DFT results

a free-standing (110) film of 8 cation layers cut from monoclinic (P21/c) Hf0.5Zr0.5O2, Hf and Zr in alternate planes, with 1 H2O taken up on each face per 38 Å² cell by one-shot HSE06 on r2SCAN+rVV10 orbitals and geometries (remark: this method missed its lab check; sensitive to the arrangement of H; the k-mesh can miss a band edge) => IE from the bulk valence band edge (higher-E_vac face) 7.67 eV, E_vac − E_VBM(bulk) on the side with the lower vacuum level 7.58 eV